{"compound": "CCCHC(CF)O* → CCCHC(C)O* + F* on θ-CuAl₂(101) (Al/Cu-terminated)", "method": "rev-vdW-DF2", "remark": "not checked against measurements", "reaction energy relative to isolated adsorbed species, without coadsorbate interactions [eV]": -1.94}
{"compound": "reaction SiH2I2* → SiH2I* + I* on Si-terminated tetragonal MoSi2(112) precovered with 3.6 (Cp) per nm²", "system": "1.65 nm² cell", "method": "RPBE//rev-vdW-DF2", "remark": "not checked against measurements; the layer rearranges into a higher form than its reference, and a lower one may exist; the search may have missed a lower arrangement of the layer", "reaction energy relative to isolated adsorbed species, without coadsorbate interactions [eV]": 1.18}